First-principles data

Crystal & Symmetry & System & Method & Remark & Result & lab value \\
\hline
the reaction Ti(CH3)2* → Ti(CH2)(CH3)* + H* on Si-terminated TiSi(210) (axes b < c < a) & - & - & r2SCAN+rVV10//rev-vdW-DF2 & this method puts whole depositions too far uphill & ΔE_r (each adsorbed species calculated separately) 0.41 eV & - \\
pristine platinum (111) surface & - & one impact of a neutral 4 eV Xe atom, incident at 45° from the normal, on a line that passes 1.84 Å from Pt at the top and 1.91 Å from Pt at the top, slab at 0 K & r2SCAN molecular dynamics & not checked against measurements; one trajectory, not a mean & number of broken bonds remaining in the slab 0.00 & - \\
Ca + Fe system (two neutral atoms in free space) & - & lowest electronic state found, classical scattering by the repulsive part of the potential, by centre-of-mass energy & scalar-relativistic MP2 & not checked against measurements; less sure, as one determinant describes the pair poorly; far from CCSD(T), as second order isn't enough & MTCS at 100 eV 2.88 Å²; MTCS at 300 eV 1.79 Å²; MTCS at 1000 eV 0.978 Å²; MTCS at 3000 eV 0.474 Å² & - \\
Si2N2O & No. 36 & P_Si, charge +1, atom: N with 1 P at 1.64 Å and 2 Si at 1.77 to 1.78 Å, 1.6 Å from the defect & r2SCAN ΔSCF & such values missed their lab check & N 1s XPS chemical shift relative to the defect-free host 1.69 eV; initial-state term of ΔE_B(N 1s) (defective minus perfect crystal) 1.73 eV; ΔE_B(N 1s) due to final-state effects (vs. the pristine host) -0.04 eV & - \\
intermetallic ZrAl3 & No. 139 & (103) slab, outer planes as cut: Zr/Al/Al/Al at depths of 0.0/0.4/0.8/1.2 Å, axes: 4.0 × 4.0 × 17.3 Å & RPBE//rev-vdW-DF2 & not checked against measurements & E_surf (at mid-range chemical potentials) 1.71 J m-2 & - \\
Ir & No. 225 & (111) slab, unreconstructed & r2SCAN+rVV10 on rescaled PBEsol geometries & not checked against measurements & WF 5.63 eV & Ir (fcc, Fm-3m): work function 5.79 eV ((111) face, field emission) \\
Ir(CH3NC(CH2)NCH3)(CO)2 adsorbed on Si-terminated IrSi(011) (axes b < a < c) & - & - & rev-vdW-DF2 & - & longest C-N bond length in the adsorbate 1.47 Å; adsorbate Ir–N bond length 2.14 Å; longest Ir-C bond length in the adsorbate 2.04 Å; longest C-O bond length in the adsorbate 1.19 Å & - \\
clean m-HfO2(-111) & - & ligand transfer O* + CF4 → O-CF3* + F*, which hands F to a top Hf atom (originally bonded to 6 O), 1.31 nm² cell & rev-vdW-DF2//r2SCAN+rVV10 & not checked against measurements & barrier height measured from the adsorbed state 1.84 eV; saddle-point energy relative to the separated reactants 1.58 eV; activation energy of the reverse reaction 3.47 eV; maximum energy climb along the reaction path, from any state to a later one 1.84 eV & - \\
zinc blende GaAs & - & Ni_Ga, in the growth that favours it most, with chemical potentials relative to the elements of -0.36 eV for Ni and -0.67 eV for Ga & r2SCAN with HSE06 band edges & not checked against measurements & energy of formation for net charge 0 with the electron chemical potential at the VBM 1.42 eV; energy of formation for net charge -1 with the electron chemical potential at the VBM 1.87 eV; energy of formation for net charge -2 with the electron chemical potential at the VBM 3.08 eV; formation energy for E_F in the middle of the band gap 1.19 eV & - \\
a-InZnO (In:Zn = 1:1) & - & Zn atom (neighbours O at 1.97, 1.98, 2.04, 2.06 and 2.15 Å; nearest metal Zn at 2.81 Å; 3.72 Å from the defect) at interstitial H (charge 0; as H on metal; nearest metals Zn at 1.8 Å, Zn at 1.8 Å, In at 3.6 Å, In at 3.6 Å and Zn at 3.6 Å) & LAK on r2SCAN geometries & a learned potential made the glass; the isotropic part lacks core polarization; this form is never the stable one in HSE06 & ⁶⁷Zn isotropic hf coupling -6.0 MHz; smallest-magnitude principal value of the ⁶⁷Zn hyperfine tensor -4.7 MHz; intermediate-magnitude principal value of the ⁶⁷Zn hyperfine tensor -6.2 MHz; largest-magnitude ⁶⁷Zn A-tensor principal component -7.1 MHz & - \\
adsorbate-free AlN(11-20) & - & reaction In(CH3)3(g) → In(CH3)2* + CH3* (dissociative adsorption; In(CH3)2 goes to the N atom and CH3 to the Al atom) at two bonded surface atoms (bare Al and bare N), 1.07 nm² cell & ωB97M-V//r2SCAN+rVV10 & not checked against measurements & adsorption energy of the reactant before it reacts (negative values mean binding) -2.28 eV & - \\
(111) facet of SrF2 & - & reaction Sr(acac)* + F* + Sn(acac)2(g) → Sr(acac)2* + SnF(acac)(g) at a top Sr atom (originally bonded to 7 F), 1.29 nm² cell & rev-vdW-DF2//r2SCAN+rVV10 & not checked against measurements; crowded by its periodic images & ligand-uptake reaction energy 0.12 eV & - \\